Computed values

According to GGA-PBEsol, bismuth oxytelluride (Bi2O2Te) (space group I4/mmm) has an electronic density of states near the Fermi level (within about 0.2 eV) of 0.059 states/eV per atom. At the optB88-vdW level, T′-lanthanum cuprate (space group I4/mmm) shows an electronic density of states near the Fermi level (within about 0.2 eV) of 0.176 states/eV per atom. According to HSE12, Y2Pd4In3 (space group P-3m1) has an electronic density of states near the Fermi level (within about 0.2 eV) of 0.301 states/eV per atom. At the PBEsol+SOC level, Co6PtPd (space group P4/mmm) ([110] axis strained by +3.6%, remaining dimensions unchanged) shows an electronic density of states near the Fermi level (within about 0.2 eV) of 1.175 states/eV per atom, a maximum spin magnetic moment on a single atom of 1.800 μB and a largest single-atom μ_orb (magnitude) of 0.089 μB. According to GGA-PBEsol, ordered Ta0.5Nb0.5Ir3 (space group P-6m2) has an electronic density of states near the Fermi level (within about 0.2 eV) of 0.341 states/eV per atom. According to r2SCAN+rVV10, YCo2Si2 (space group I4/mmm) (at 20 GPa) has an electronic density of states near the Fermi level (within about 0.2 eV) of 0.414 states/eV per atom. According to optB88-vdW+SOC, ZnIr2Ge (space group Fm-3m) has an electronic density of states near the Fermi level (within about 0.2 eV) of 0.386 states/eV per atom. According to HISS, γ-molybdenum monocarbide (space group P-6m2) (under biaxial strain of +0.75% in the (0001) plane) has an electronic density of states near the Fermi level (within about 0.2 eV) of 0.146 states/eV per atom.